{"compound": "AgY5Te4", "space_group": "I4/m, tetragonal", "method": "r2SCAN+rVV10", "heat of formation [eV/atom]": -1.3}
{"compound": "orthorhombic bismuth metasilicate", "space_group": "Cmc2_1, orthorhombic", "system": "without spin polarization", "method": "r²SCAN", "density [g/cc]": 7.82, "energy of cohesion [eV/atom]": 4.91}
{"compound": "alacranite (As8S9)", "space_group": "P2/c", "system": "interstitial Cl", "method": "the study of a defect in DD-RSH-CAM (with r2SCAN+rVV10's lattice and size correction)", "donor ionisation energy EC − ED calculated with DD-RSH-CAM [eV]": 1.80, "DD-RSH-CAM acceptor ionisation energy of the defect, measured from the valence band edge [eV]": 1.38, "deepest defect level from the nearest band edge (DD-RSH-CAM) [eV]": 1.38}
{"compound": "Ti5AuN4", "space_group": "P6_3/mmc, hexagonal", "system": "(0001) surface", "method": "GGA-PBEsol", "specific surface energy [J m⁻²]": 2.0}
{"compound": "BiAgGeTe3", "space_group": "Imm2, orthorhombic", "system": "neutral vacant Ag site, under silver-rich conditions", "method": "r2SCAN+rVV10", "formation energy [eV]": 0.1}
{"compound": "VP2O7", "space_group": "Fdd2, orthorhombic", "method": "r2SCAN+U", "net spin moment [μ_B/atom]": 0.0}
{"compound": "TiHfCa4O8", "space_group": "Pnnm, orthorhombic", "system": "(112) surface", "method": "r²SCAN", "specific surface energy [J m⁻²]": 1.0}
{"compound": "LuPrSe3", "space_group": "Pnma, orthorhombic", "method": "r2SCAN+rVV10", "remark": "4f moments left out", "net spin moment [μ_B/atom]": 0.0}
{"compound": "Sb4CO16P3", "space_group": "Cm, monoclinic", "method": "vdW-DF-cx", "calculated bandgap [eV]": 0.0}
{"compound": "MgY2BaO5", "space_group": "Immm, orthorhombic", "method": "r2SCAN+rVV10", "density [g/cc]": 5.68, "energy relative to competing phases [meV/atom]": 16, "energy of cohesion [eV/atom]": 6.49}
{"compound": "ScZr2Ga2", "space_group": "P4/mbm", "system": "(310) surface", "method": "r²SCAN", "electron work function [eV]": 3.8}
{"compound": "CrCuSbO6", "space_group": "P4_2nm, tetragonal", "system": "neutral vacant O site", "method": "r2SCAN+U", "total magnetic moment change ΔM upon vacancy formation [Bohr magnetons]": 2}